First-principles data

Task: estimate the r²SCAN result for Mg2 O16 Pb1 Sn1 Te1 Zn7 (C222$_1$, orthorhombic).
Answer: calculated VBM–CBM gap 1.63 eV

Task: estimate the r²SCAN result for Ba1 Cu1 (P6$_3$/mmc, hexagonal).
Answer: mass density 4.65 g/cc, E$_{coh}$ 3.01 eV/atom and DOS at the Fermi level 0.53 per eV per atom

Q: What does r2SCAN+rVV10 give for Ge2 Te5 Zn2 (P$\bar{3}$m1, trigonal)?
A: The mass density is 5.90 g/cc, the E$_{coh}$ is 2.80 eV/atom and the DOS at the Fermi level is 0.469 per eV per atom.

Task: estimate the a learned potential, on a structure that the potential relaxed and DFT didn't result for Ga1 N3 Nb4 (P6$_3$/mmc, hexagonal).
Answer: V$_{MLIP}$ (MLIP-relaxed geometry, not DFT-relaxed) 12.23 A^3/atom, MLIP formation energy (MLIP-relaxed structure, no DFT relaxation) -0.930 eV/atom and MLIP energy above competing phases (MLIP-relaxed structure, no DFT relaxation) 141 meV per atom

Task: estimate the r2SCAN+rVV10 result for C1 Ga2 Ta2 (P6$_3$/mmc, hexagonal).
Answer: net magnetization 0.00 μB per atom

Task: estimate the r²SCAN result for Sc2FeCo3 (R-3m).
Answer: average vacancy-set energy 2.18 eV

Q: What does r²SCAN give for Ga1 Ge7 Nb1 Ti3 (Pmm2, orthorhombic)?
A: The bulk modulus is 123 GPa.

Q: What does r²SCAN give for a He interstitial defect (He$_{\mathrm{i}}$) in N6 Zr5 (C2/m, monoclinic)?
A: The binding energy of a single interstitial He atom is -0.64 eV, the effective volume of one added helium atom is 1.7 Å3 and the He-induced change in net cell magnetic moment (one atom added) is 0.00 μB.

Task: estimate the r²SCAN result for As7 Nd8 O32 Ta1 (P1, triclinic).
Answer: formation energy from the elements -2.66 eV/atom

Q: What does r²SCAN give for KGaTe2 (I4/mcm)?
A: The G is 13 GPa and the tensile modulus is 32 GPa.

Q: What does r²SCAN give for Eu3 F7 (P6$_3$/m, hexagonal)?
A: The mean atomic volume is 16.9 A^3/atom.

Q: What does the study of adsorption in HSE06+D4 (starting from r2SCAN's structures) give for a (010)-oriented Ga1 Li2 O8 Rh1 Ti2 surface (P2$_1$2$_1$2$_1$, orthorhombic)?
A: The ΔE$_{ads}$(CO) at the HSE06-D4 level is -1.80 eV, the ΔE$_{ads}$(NH$_3$) at the HSE06-D4 level is -1.69 eV and the CO adsorption energy minus NH$_3$ adsorption energy using HSE06 with Grimme's D4 dispersion correction is -0.11 eV.